Ba₄SrCdO₆ in Pmmm was studied in SevenNet-l3i5 (machine-learned potential) (remark: doubtful: the cell and its end members may not have kept one structure), where its energy of mixing from Sr5CdO6 and Ba5CdO6 in the Pmmm structure equals 8.502 meV/atom.

Within DFT (LDA), a sheet of H₄FeMnO₄ in P2/m (2 layers) (remark: not the ground state) is found to have a work function of 1.85 eV.

Within SevenNet-0 (machine-learned potential), a neutral Liᵢ center in In₂NP in P3m1 (36-atom cell, from the pure elements) is found to have a formation energy of -0.59 eV.

A neutral Ge vacancy in GeSiO4 in I41md (48-atom cell) was studied in DFT-PBEsol (remark: doubtful: the moment doesn't fit the electron count, so bands are partly filled on this k-mesh), where its net spin moment of the cell equals 3.331 μB and its largest spin moment on one atom equals 0.414 μB.

Ga₄P₂AsSb in Cm was studied in DFT-PBEsol, where its volume equals 22.6 Å³/atom.

A Nb_Zr center in HfZrSe₃Te in Pm (1 in 4) was studied in SevenNet-l3i5 (machine-learned potential) (remark: doubtful: it includes the strain energy of another functional's geometry), where its substitution energy equals 1.91 eV.

Within DFT (LDA), the (100) surface plane of In₄GaAs₂Bi₃ in I4̄m2 (4.6 Å film) is found to have an ionization energy of 4.52 eV.

Within mBJ, a neutral V_Mg center (site 2 of 4) in ordered MgS₀.₂₅Se₀.₇₅ in R3m (32-atom cell) is found to have a computed widest gap near the Fermi level of 2.828 eV and a computed gap between filled and empty levels of 0.671 eV.

Si₄C₂SnGe in I4̄ was studied in DFT (LDA), where its volume equals 15.3 Å³/atom.

Within RPBE, a sheet of AlBN₂ (remark: doubtful: it includes the strain energy of another functional's geometry) is found to have an energy of mixing from BN and AlN as such sheets of 308.5 meV/atom.

The (110) surface plane of TiGeSi in F222 (8.5 Å film) was studied in DFT-PBE, where its surface energy equals 1.83 J/m2.

A P_Sn center in ordered Sn₀.₂₅Ge₀.₇₅ in P3m1 (11.1% P) was studied in DFT-r2SCAN, where its density of states within about 0.4 eV of the Fermi level equals 0.130 states/eV per atom.

ordered W₀.₅Mo₀.₅Si₂ in P4/mmm was studied in optB88-vdW (remark: doubtful: it includes the strain energy of another functional's geometry), where its formation energy equals -0.19 eV/atom.

cubic SrTiO₃ in Pm3̄m was studied in PW91, where its computed band gap equals 1.82 eV. Measurements on it find a band gap of 3.2 eV (bulk).

Within DFT-PBE, a sheet of WSSe in R3m (1 layer) (remark: doubtful) is found to have a mean electron effective mass of 0.66 m_e.

The (101̄0) surface plane of FeSb in P6₃/mmc (13.7 Å film) was studied in DFT-PBEsol, where its net magnetic moment equals 0.72 μB/atom.

Fe₂CoNi in P4/mmm was studied in DFT-PBEsol, where its lattice constant a equals 3.546 Å and its lattice constant c equals 3.419 Å.

Within PBE0@PBE, the (0001) surface of β-Ge3N4 in P63/m (7.8 Å film) is found to have a computed band gap of 2.60 eV.

Within DFT-PBE, 1T-PdTe₂ is found to have a density of states within about 0.2 eV of the Fermi level of 0.480 states/eV per atom.

ZrPtS₂Se₂ in Pm was studied in DFT-PBE (remark: doubtful: it includes the strain energy of another functional's geometry), where its formation energy equals -0.85 eV/atom.

A neutral V_S center in PtS₂ in P3̄m1 (27-atom cell, S-rich) was studied in optB86b-vdW (remark: doubtful: it includes the strain energy of another functional's geometry), where its formation energy equals 2.13 eV.

A neutral V_S center (next to 3 Mg and 1 Zn) in Mg₂CdZnS₄ in R3m (32-atom cell, from the pure elements) was studied in DFT-r2SCAN, where its formation energy equals 4.45 eV.

Na₄RuIrO₆ in C2 was studied in MS2, where its largest spin moment on one atom equals 1.520 μB.

Within DFT-PBEsol, P substituting for O (site 2 of 3) in CO2 in Ima2 (6.25% P) is found to have a computed widest gap near the Fermi level of 2.477 eV and a computed gap between filled and empty levels of 1.035 eV.